Simulation summary

## low-density non-crystalline InGaZnO4 (mass density 4.75 g/cm³), O atom (bonded to 2 In, 1 Ga and 1 Zn at 1.87 to 2.24 Å), defect-free, quenched sample 8
r²SCAN results
remark: such values missed their lab check; a learned potential made the glass; the sign means little, as η is near 1
¹⁷O quadrupole coupling constant (C_Q): -2.64 MHz
η (EFG): 0.93

## B2 PdBe (#221), r2SCAN structure
PBEsol results
remark: the lattice has imaginary phonons at 295 K in one or more functionals
G/A (ballistic) across (001): 0.924 ×10¹⁵ S/m²
G/A (ballistic) across (110): 0.915 ×10¹⁵ S/m²
G/A (ballistic) across (111): 0.949 ×10¹⁵ S/m²

## gaseous Pt(CH3)3Cp
PBE0-D3(BJ) results
minimum Pt–C distance between the central atom and the ligands: 2.048 angstrom
r_max(Pt–C) between the central atom and its ligands: 2.32 angstrom
IAO atomic charge at the Pt centre: 1.02 e
Bader charge of the central Pt atom: 0.53 e

## isolated neutral Fe–Tl diatomic system, lowest electronic state found, head-on collision, by centre-of-mass energy
scalar-relativistic PBE0 results
remark: not checked against measurements
r_min at 300 eV: 0.888 angstrom
r_min at 1000 eV: 0.658 angstrom
r_min at 3000 eV: 0.4792 angstrom

## rutile TiO2 with 1 Nd for Ti and 1 F for O in 8 formula units, lowest arrangement found, stress-free, space group P1, the ideal rutile cell's axes a ≤ b, single domain at 0 K and fixed strain
PBEsol results
remark: the same calculation in r2SCAN+rVV10 missed its lab check; the rutile cell is partly reconstructed; the cell is polar, so this may be a frozen ferroelectric's response; undoped rutile TiO2 comes out much too soft
mean static relative permittivity: 38.3
static εr (E ∥ a): 33.6
static εr along b: 33.8
static permittivity εc: 47.4

## monoclinic Hf0.5Zr0.5O2, space group P21/c, doped with bismuth (18.8% of cation sites) and containing 4.69% compensating oxygen vacancies, stress-free, one quasi-random Hf13Zr13Bi6O61 cell
HSE06 results
one third of the trace of the static dielectric tensor at fixed strain: 21.1
smallest principal static relative permittivity, strain-clamped: 18.4
intermediate principal component of the static permittivity tensor (clamped): 20.9
highest principal static k value at fixed strain: 23.9

## aqueous [As(C2O4)(OH)], trigonal pyramidal, singlet, ligand bound by 2 carboxyl O; ligand, in any protonation state: oxalate
ωB97M-V/SMD//B3LYP-D4 with no outer waters results
As–O(carboxy) WBI: 0.64
As–OH Wiberg bond index: 0.91

## cyclo[C(CH2CH3)(SiI)CHCHCHCH]* + * → cyclo[C(CH2CH3)(Si)CHCHCHCH]* + I* on NiSi(111) (Ni/Si-terminated)
rev-vdW-DF2 results
remark: not checked against measurements
energy change of the surface reaction, each species adsorbed on its own: -0.58 eV

## amorphous Ta2O5 surface bearing 4.7 OH groups per nm², (dimethylamino)trimethylsilane adsorbed, 1.27 nm² cell, gas at 10 Pa
transition-state theory on optB88-vdW//r2SCAN+rVV10 results
remark: not checked against measurements; one patch of a glass that a learned potential made; the slab has a lower form
log10 of the equilibrium fractional coverage by the intact molecule at 250 °C, ignoring reactions: -3.6

## the reaction Ir(MeCp)(cod)* → Ir(cyclo[CCH2CH2CHCHCH2CH2CH])(MeCp)* + H* on Ir(111) precovered with 1.2 (MeCp) per nm², 1.61 nm² cell, cod: 1,5-cyclooctadiene
harmonic transition-state theory on optB88-vdW//rev-vdW-DF2 results
remark: the same calculation in rev-vdW-DF2 missed its lab check on clean surfaces' barriers; the barrier may be too high, as the path starts above the reactants' lowest state; may be too fast, as any rise to the separated fragments isn't counted
log10 of the forward rate constant in s⁻¹ at 200 °C: 2.0
log10 of the forward rate constant in s⁻¹ at 300 °C: 3.5
log10 of the forward rate constant in s⁻¹ at 400 °C: 4.7

## Ru(0001) surface with a full monolayer of hydrogen adsorbed at fcc sites, reaction aniline → C6H6N* + H* (by C-H scission), 1.01 nm² cell, gas at 10 Pa
transition-state theory on optB88-vdW//r2SCAN+rVV10 results
remark: r2SCAN+rVV10 missed its lab check on sticking probabilities; assumes that the H is carried off; with estimated vibrations
log10(net TOF / s⁻¹) at 150 °C, without competing reactions: -17.0
log10(net TOF / s⁻¹) at 250 °C, without competing reactions: -13.8
log10(net TOF / s⁻¹) at 350 °C, without competing reactions: -11.6
log10(net TOF / s⁻¹) at 450 °C, without competing reactions: -9.9

## α-quartz SiO2 (#154), As_{O}, net spin 0 μB at charge +1 and 1 μB at charge 0
HSE06 results
remark: the spin is unsure; a lower state was found
ΔQ (+1/0): 3.89 amu^½ Å
maximum atomic displacement between charge states +1 and 0: 0.31 angstrom

## vapor-phase elimination of atomic I from PH2I to give PH2
CCSD(T)//ωB97X-D3(BJ) results
remark: not checked against measurements
0 K bond dissociation energy: 2.06 eV

## gaseous TiH, name: titanium monohydride
binary-encounter-Bethe (BEB) theory on Hartree-Fock orbitals with an ωB97M-V threshold results
remark: not checked against measurements; Hartree-Fock's electronic state may differ from DFT's
total electron-impact ionization cross section at 8 eV: 0.481 Å²
total electron-impact ionization cross section at 10 eV: 1.10 Å²
total electron-impact ionization cross section at 12 eV: 1.92 Å²
total electron-impact ionization cross section at 15 eV: 3.03 Å²
total electron-impact ionization cross section at 20 eV: 4.23 Å²
total electron-impact ionization cross section at 30 eV: 5.25 Å²

## single Cu adatom on Co(0001) with 0.25 ML Pd substituted into the top layer
RPBE results
remark: not checked against measurements; the added element's arrangement is assumed
lowest hopping diffusion barrier: 0.277 eV

## the gas-phase reaction BMe2F → BMeF + Me
a collision-limit estimate on ωB97M(2)//PBE0-D3(BJ) results
remark: not checked against measurements
log10 of the upper-bound first-order rate constant (s⁻¹) in the high-pressure limit at 200 °C: -30.7
log10 of the upper-bound first-order rate constant (s⁻¹) in the high-pressure limit at 300 °C: -22.0
log10 of the upper-bound first-order rate constant (s⁻¹) in the high-pressure limit at 400 °C: -16.0

## bare (0001) surface of α-Al2O3, C atom (in CH3; bonded to 3 H, and to Al of the surface; one of 2 alike) of reacted InMe3 (split into CH3In (on O) and 2 × CH3 (on Al)), coverage 0.73 per nm²
r2SCAN+rVV10 results
remark: other products may be lower
shortest C–H bond length: 1.09 angstrom
max. C-H bond distance: 1.10 angstrom
r(C_ads–Al_surf): 1.98 angstrom
z − z(top heavy atom of the adsorbate-free surface): 2.5 angstrom

## gas-phase dissociative ionization e⁻ + SiPhCl2 → SiCl2⁺ + Ph + 2 e⁻
PBE0-D3(BJ)//ωB97X-D3(BJ) results
remark: not checked against measurements
thermodynamic energy threshold E_thr at 0 K: 12.04 eV

## gas-phase dissociation n-C3F7OCH3 → CF3CF2CF2OCH2 + H, parent molecule: heptafluoropropyl methyl ether
B2GP-PLYP-D3(BJ)//ωB97X-D3(BJ) results
remark: not checked against measurements
0 K bond dissociation energy: 4.21 eV

## W-doped Σ5 (001) twist grain boundary in fcc Rh, most stable site, one solute atom per 0.72 nm²
r²SCAN results
solute-to-nearest-Rh distance for the W solute: 2.61 angstrom
Bader charge on the W solute atom: 1.19 e
atomic volume of the W solute (Voronoi): 13.5 Å^3

## gas-phase dissociative electron attachment e⁻ + SiMe(vinyl) → Si(vinyl)⁻ + CH3
PBE0-D3(BJ)//ωB97X-D3(BJ) results
remark: not checked against measurements
thermodynamic energy threshold E_thr at 0 K: 1.86 eV

## Zn0.67Mg0.33O (wurtzite), Sr content 8.33% of cation sites, stress-free, one quasi-random Zn28Mg16Sr4O48 cell
HSE06 results
remark: not checked against measurements
ε⊥(0) relative to c at fixed strain: 7.38
static dielectric constant along c at fixed strain: 8.64

## migration of the N atom deeper into RuAl at its Al-terminated (100) surface, the most weakly bound atom of an adsorbed layer of 9.8 N atoms/nm² (7 per cell), with the others left on the surface, from its most stable site on the surface to that up to 2.15 Å deep
r2SCAN+rVV10 on rescaled rev-vdW-DF2 geometries results
remark: not checked against measurements
ZPE-uncorrected overall barrier: 3.58 eV

## gas-phase ion-pair formation e⁻ + AlMeCl2 → AlCl2⁻ + CH3⁺ + e⁻
ωB97M-V//ωB97X-D3(BJ) results
remark: not checked against measurements
thermodynamic energy threshold E_thr at 0 K: 10.97 eV

## Ga2O3 with an amorphous structure, Ga atom (neighbours O at 1.84, 1.85, 1.86 and 1.95 Å; nearest metal Ga at 2.94 Å; 2.07 Å from the defect) at an O vacancy (charge +1; the missing O was bonded to 4 Ga; nearest metals Ga at 1.7 Å, Ga at 2.1 Å, Ga at 2.2 Å, Ga at 2.3 Å and Ga at 3.3 Å)
LAK on r2SCAN geometries results
remark: a learned potential made the glass; this form is never the stable one in HSE06
s-like net spin within the atom's PAW radius: 0.005 electrons
p-orbital spin population in the atom's PAW sphere: 0.008 electrons
d-orbital spin population in the atom's PAW sphere: 0.008 electrons

## polar orthorhombic (Pca21) Hf0.5Zr0.5O2 with La on 6.25% of the cation sites and compensating vacancies on 1.56% of the O sites, (001) film at -2% biaxial strain, one quasi-random Hf15Zr15La2O63 cell, lowest unconstrained path found for polarization reversal in 32 formula units
HSE06 on r2SCAN+rVV10 geometries results
remark: not checked against measurements
ΔEsw (switching barrier): 36.0 meV per formula unit

## monoclinic HfO2 (#14), Li_{Hf}, in its lowest form at each charge
HSE06 results
remark: not checked against measurements
P_min (q = -1, EF at VBM), lowest principal value of the elastic dipole tensor Pij (P > 0 for expansion): -6.4 eV
intermediate principal value of the elastic dipole tensor (positive = expansive) for charge state -1, Fermi level at the VBM: -1.4 eV
elastic dipole tensor, max. principal value (q = -1, EF at VBM, > 0 for expansion): 9.5 eV

## isolated neutral Sc–Ir diatomic system, lowest electronic state found, relative to the separate atoms
scalar-relativistic r2SCAN results
remark: not checked against measurements
interatomic potential at 0.7 Å: 667.7 eV
interatomic potential at 0.8 Å: 383.1 eV
interatomic potential at 0.9 Å: 224.1 eV

## gas-phase dissociation GeMe3(OAc)⁺ → GeMe3⁺ + OAc
ωB97M-V//ωB97X-D3(BJ) results
remark: not checked against measurements
E_diss at 0 K: 1.95 eV

## Cu2O(100) with 5.6 bridging OH per nm² (a model of copper's native oxide), reaction [C5H7O2]* + Hf(NMe2)4 → NMe2* + [C5H7O2]Hf(NMe2)3* (Hf(NMe2)4 = tetrakis(dimethylamido)hafnium) at a full inhibitor layer of acetylacetone (enol) (bound by Hacac + OH* → C5H7O2* + H2O; 2.8 per nm²), 1.43 nm² cell
rev-vdW-DF2//r2SCAN+rVV10 results
remark: not checked against measurements; a surface atom is drawn up, over an unknown barrier; in the adsorbed product the ligand only bridges to the surface
reaction energy to the adsorbed products, relative to the separated reactants: 0.19 eV

## amidinate ligand loss (Al(Me-amd)Cl* → AlCl* + Me-amd*) on the Al/Ir termination of IrAl(110), Me-amd: N,N'-dimethylacetamidinate
optB88-vdW//rev-vdW-DF2 results
remark: the same calculation in rev-vdW-DF2 missed its lab check
intrinsic activation energy of the surface step, from the adsorbed reactant: 0.32 eV

## Ta in place of one Ir atom 0.6 Å below the Si-terminated IrSi(011) surface, axes b < a < c
rev-vdW-DF2 results
remark: this method missed its lab check on pure metals
formation energy of substitutional Ta on the Ir site (referenced to the elemental solids): 1.27 eV
E_seg (vs. equivalent site 3.5 Å deep, negative when this site is preferred): 0.57 eV